We ran optB88-vdW//rev-vdW-DF2 on atomic Cl on Si-terminated IrSi(011) (axes b < a < c) (remark: the same calculation in rev-vdW-DF2 missed its lab check) and found that its ΔE_ads (negative for stable adsorption) is -3.61 eV and its formation energy referenced to gas-phase HCl and H₂ is -1.40 eV.

When a free-standing 1.78 nm thick (101) film of MoSi2 [I4/mmm] (18 atomic layers, both faces Si-terminated and cut 0.99 Å above the next Mo layer) is calculated with RPBE on rescaled r²SCAN geometries, the DOS at EF is 0.324 states/(eV atom).

When a hafnium interstitial (Hfᵢ) in AlHf [Cmcm] is calculated with r2SCAN (remark: not checked against measurements; its lowest form is Hf on Al's site plus Al interstitial), the effective energy of formation of the defect at 300 °C, stoichiometric crystal is 4.06 eV and the binding energy for Hf on Al's site and Al interstitial (energy cost of separating the pair) is 0.57 eV.

When a substrate-free HfO₂ film 8 cation layers thick, cut parallel to the (100) plane of the tetragonal P42/nmc crystal (hkl in the 3.6 × 3.6 × 5.2 Å cell setting, NH-for-O substitution at 3 per 37 Å² on each face) is calculated with LDA on r²SCAN+rVV10 geometries (remark: not checked against measurements; it may have no barrier to the lower form; sensitive to the arrangement of H; only metastable), the size of the vacuum-level shift from one face to the other is 0.00 eV.

When the wet-etch step in which aqueous F⁻ breaks the Si-O bond of the SiO₂ cluster model Si(OH)₃-OSi(OH)₃ (3 additional explicit water molecules, 1 M etchant, associative mechanism) is calculated with ωB97M-V/SMD//B3LYP-D4 (remark: this method missed its lab check), the gas-phase electronic term ΔE‡_gas of the Gibbs energy of activation at 25 °C is 30.2 kJ/mol, the continuum solvation contribution to ΔG‡ at 25 °C is 16.9 kJ/mol, the ZPE part of the Gibbs barrier (25 °C) is 4.1 kJ/mol, the thermal enthalpy term in the activation free energy at 25 °C is -2.5 kJ/mol and the entropy correction (-TΔS) to the Gibbs activation energy at 25 °C is 5.5 kJ/mol.

We ran transition-state theory on r²SCAN+rVV10 on the reaction Ru(chd)(CO)3 → Ru(chd)(CO)2* + CO (Ru(chd)(CO)3 = tricarbonyl(1,3-cyclohexadiene)ruthenium) at a full inhibitor layer of acetic acid (bound by AcOH + OH* → C2H3O2* + H2O; 3.4 per nm²) on amorphous SiO2 with 4.1 OH per nm² (1.45 nm² cell, gas at 10 Pa) (remark: not checked against measurements; one patch of a glass that a learned potential made; the slab has a lower form; with estimated vibrations) and found that its decadic logarithm of the rate constant for release of the gaseous product from the surface in s⁻¹ at 250 °C is 11.1 and its log10 of the reactive sticking coefficient at 250 °C is -14.7.

We ran PBEsol on Y–Ti co-doped polar o-phase ZrO₂ (Pca2_1) with Y on 6.25% and Ti on 3.12% of cation sites, compensated by vacancies on 1.56% of O sites (unstressed, one Zr₂₉Y₂TiO₆₃ special quasi-random structure, single-domain, long axis labelled 1, positive 3 along the polarization relative to the fluorite parent phase) (remark: not checked against measurements; uncertain, as one strain is very soft; functionals disagree widely) and found that its d33 is -2.1 pm/V.

When wurtzite ZnO with Li on 4.17% of the cation sites and B on 4.17% of the cation sites (stress-free, one quasi-random Zn44Li2B2O48 cell) is calculated with r2SCAN (remark: not checked against measurements), the basal-plane static dielectric constant at fixed strain is 9.13 and the εzz (static, z ∥ c) at constant strain is 9.72.